Within r²SCAN, interstitial H (charge -1; with two electrons trapped on metals) in amorphous Ga-Zn-O with Ga:Zn = 5:1 (remark: not checked against measurements; a learned potential made the glass; with the core hole its sign may differ; some sites may ionize in a larger cell; some sites aren't minima in HSE06; most sites include a lasting rearrangement of the glass) is found to have a 1σ spread of the initial-state O 1s core-level shift over 36 defect sites, each averaged over O within 4 Å of the defect excluding hydroxyl O, referenced to the same atoms without the defect of 0.10 eV.
Within r²SCAN, an O vacancy holding one H (charge -1; with two electrons trapped on metals) in amorphous Ga-Zn oxide (Ga:Zn = 1:2) (remark: not checked against measurements; a learned potential made the glass; with the core hole its sign may differ; some sites may ionize in a larger cell; some sites include a lasting rearrangement of the glass; most sites are probably less stable than at charge +1) is found to have a 1σ scatter of initial-state O 1s core-level binding-energy shifts over 23 sites, each averaged over the O within 4 Å of the defect, with respect to the same atoms in the defect-free structure of 0.09 eV.